| formula | system | method | remark | energy of the conduction valley at 0.21 of the way from Γ to Z relative to the band edge (undoped host) [eV] | change on doping in the energy of the conduction valley at 0.21 of the way from Γ to Z relative to the band edge [eV] | energy of the conduction valley at R relative to the band edge (undoped host) [eV] | change on doping in the energy of the conduction valley at R relative to the band edge [eV] |
|---|---|---|---|---|---|---|---|
| InAlP2 (P-4m2) with S on 3.12% of the P sites (6.8×10²⁰ cm⁻³) | ordered alloy, periodic array of neutral dopants, at the undoped r2SCAN lattice, no spin-orbit coupling | TASK on r2SCAN geometries | not checked against measurements | 0.108 | -0.008 | 0.103 | -0.044 |